With HISS, we obtain for the N_O defect in amorphous InGaZnO₄ (oxygen position formerly bound to three zinc atoms at 1.92, 1.95 and 2.22 Å and one indium atom at 2.09 Å) (remark: a learned potential made the glass; not checked against measurements, and a related check on crystals missed; a single hole may be bound too weakly; one site in one model) an effective Hubbard correlation energy U of the defect of 0.66 eV.
Calculations on the gas-phase ion-pair formation e⁻ + nPrCHO → CH2CHO⁻ + C2H5⁺ + e⁻ (parent molecule: butanal) with PBE0-D3(BJ)//ωB97X-D3(BJ) (remark: not checked against measurements) yield a thermodynamic threshold (T = 0 K) of 9.78 eV.
Calculations on the reaction O-Ru(EtCp)* + H2 → O-RuH* + EtCpH (co-reactant's ligand exchange; following O-H* + Ru(EtCp)(dmpd) → O-Ru(EtCp)* + Hdmpd; the grafted Ru is bonded to one O and one OH of the surface; dmpd = 2,4-dimethylpentadienyl) on α-cristobalite SiO2(101) with 4.9 single silanols per nm² (1.63 nm² cell) with r2SCAN+rVV10 (remark: not checked against measurements; the reference surface relaxed to a lower form) yield an adsorption energy before reaction (negative if bound) of -0.45 eV, an energy of the separated products relative to the separated reactants of 3.08 eV and an E_rxn at the most stable site found (separated products vs. separated reactants) of 2.89 eV.
Calculations on Al₀.₆₇Sc₀.₃₃N:Be (rock salt, 18.8 cation% Be, 6.25% of N sites vacant for charge compensation) (stress-free, Al₂₃Sc₁₆Be₉N₄₅ SQS supercell, one configuration) with r2SCAN meta-GGA (remark: not checked against measurements) yield an a of 4.234 Å.
With r2SCAN meta-GGA, we obtain for the substitutional-interstitial Al-O pair (Al on the Mo site) in Mo (space group Im3̄m, #229) (supercell with 108 lattice sites) (remark: not checked against measurements; the interaction reaches far, so further shells and periodic images may matter; only an order of magnitude, with no vibrational entropy) an equilibrium log₁₀[c_pair/(c1 c2)] in dilute solution at 100 °C (c1 and c2 for unpaired atoms, all concentrations per host atom) of 15.0 and an equilibrium log₁₀[c_pair/(c1 c2)] in dilute solution at 400 °C (c1 and c2 for unpaired atoms, all concentrations per host atom) of 8.5.
With transition-state theory on r2SCAN+rVV10, we obtain for the reaction Hf(NO3)4 → HfN4O12* (with its ring open) at a full inhibitor layer of acetic acid (bound by AcOH → C2H3O2* + ½ H2; 7.6 per nm²) on bare Ru(0001) (1.57 nm² cell, gas at 10 Pa) (remark: not checked against measurements; a product has no bond to the surface, and might desorb; an inhibitor lifts off the surface, over an unknown barrier; includes a rearrangement of the surface; the inhibitors move aside, over an unknown barrier; with estimated vibrations) a log10 of the back-reaction rate constant in s⁻¹ at 250 °C of -5.4.
Calculations on GaN (P63mc) with Ge on 2.78% of the Ga sites (1.2×10²¹ cm⁻³) (periodic array of neutral dopants, at the undoped r2SCAN lattice, no spin-orbit coupling) with HSE06 on r2SCAN geometries (remark: not checked against measurements) yield an impurity potential seen by electrons 1.21 eV from EC at a crystal momentum transfer of 0.61 Å⁻¹ (rms matrix element × V_cell) of 79 eV Å³.
With LAK on r2SCAN geometries, we obtain for an O atom (bonded to 3 In and 1 Zn at 2.06 to 2.36 Å) in a-In–Ga–Zn–O with cation ratio In:Ga:Zn = 3:1:1 (undefected host, quenched structure no. 1) (remark: such values missed their lab check; a learned potential made the glass) a ¹⁷O quadrupole coupling constant (C_Q) of 1.94 MHz.
Calculations on the gas-phase ion-pair formation e⁻ + SeEtF → SeF⁻ + C2H5⁺ + e⁻ with B2GP-PLYP-D3(BJ)//ωB97X-D3(BJ) (remark: not checked against measurements) yield a thermodynamic threshold (T = 0 K) of 8.53 eV.
With r2SCAN meta-GGA, we obtain for a Si dangling bond (backed by two Si and one O) near the interface of HfO2 on Si(001) (0.4 Å into the Si from interface 1, the upper (001) face of Si against HfO2, total charge 0, reaction: Si• + H2 → Si-H + H) (remark: one path at one site in one model; the released atom ends up bonded, not free; only H's modes are counted, with one too many at the saddle; the same calculation in HSE06 missed its lab check) a change in forward barrier height due to zero-point energy, for hydrogen of -0.125 eV, a zero-point energy correction to the forward activation energy, with deuterium of -0.089 eV, a zero-point shift of the backward barrier, protium of -0.165 eV, a ZPE correction to the reverse activation energy (D) of -0.117 eV, a zero-point energy correction to the reaction energy, with hydrogen of 0.040 eV and a reaction-energy shift from zero-point motion for ²H of 0.028 eV.
Calculations on a suspended 0.85 nm diameter [100]-oriented nanowire of TiAl (space group P4/mmm, #123) (indices of the four-atom cell, 14 atoms per repeat, as Al7Ti7, 300 K, current along the wire) with r2SCAN meta-GGA (remark: not checked against measurements; magnetic here, unlike the bulk, perhaps spuriously) yield a G_ball (ΔEF = -0.2 eV) of 1.58 G₀, a G_ball (ΔEF = -0.1 eV) of 1.80 G₀, a G_ball (ΔEF = +0.1 eV) of 2.62 G₀ and a G_ball (ΔEF = +0.2 eV) of 2.13 G₀.
With r2SCAN meta-GGA, we obtain for H interstitial near the amorphous HfO₂/amorphous Al₂O₃ interface (2.3 Å inside a-HfO₂ from interface 2, coordinated by 1 O (q = +1) or 2 Hf (q = -1), EF = EV of a-HfO₂, H₂ molecule reference) (remark: one site in one model; not checked against measurements) an E_form(q = +1) of -2.63 eV.
Calculations on the gas-phase dissociative ionization e⁻ + RuO3F2 → RuO2F2 + O⁺ + 2 e⁻ with CCSD(T)//ωB97X-D3(BJ) (remark: not checked against measurements; some of this molecule's thresholds have a large triples correction) yield a thermodynamic threshold (T = 0 K) of 15.41 eV.
Calculations on the gas-phase reaction ReO3(OiPr) → ReO3 + OiPr with ωB97M-V//PBE0-D3(BJ) (remark: not checked against measurements) yield a bond dissociation enthalpy at 298 K of 402.1 kJ mol⁻¹, a reaction Gibbs energy, ΔrG, at T = 298 K and p = 1 bar of 348 kJ mol⁻¹, a reaction Gibbs energy, ΔrG, at T = 500 K and p = 1 bar of 309 kJ mol⁻¹ and a reaction Gibbs energy, ΔrG, at T = 700 K and p = 1 bar of 270 kJ mol⁻¹.
With PBE0-D3(BJ), we obtain for the gas-phase reaction Al(CH3CH(CH2)CH3)2F → AlF + CH3CH(CH3)CH2CH2CH(CH3)CH3 (remark: not checked against measurements) a heat of reaction, ΔH, at 298 K of 86.2 kJ mol⁻¹ and a ΔS at 298 K and 1 bar of 135 J/(mol K).
Calculations on N_Rh in Rh(111) (site depth 4.3 Å) (nitrogen relaxes away from the ideal site) with rev-vdW-DF2 yield a height of the nitrogen atom over the uppermost atoms of the pristine surface of -5.38 Å, a N displacement from the ideal lattice site of 1.86 Å, a nearest-neighbor N–Rh distance of 1.98 Å, a Bader effective charge of N of -0.77 e and a largest host-lattice atomic displacement u_max of 0.10 Å.